DFT results

Crystal & Space group & Case & Method & E$_{surf}$ [J m⁻²] \\
\hline
AuAlAsBr & Cc & (010) surface, 9.1 Å film & DFT (PBEsol) & 0.32 \\